We ran DFT (PBEsol) on Mg2ZnO3 (space group P-3m1) (-1% biaxial strain in the (11-20) plane) and found that its hole mass (harmonic mean over directions) is 1.058 m_e, its energy relative to the unstrained cell is 2.331 meV/atom and its mean in-plane stress, positive in tension is -3.704 GPa.
When bcc Fe is calculated with rev-vdW-DF2, the net moment is 2.14 μB per atom. Experimentally, Fe (Im-3m) has a saturation moment per atom of 2.2 μB (bcc).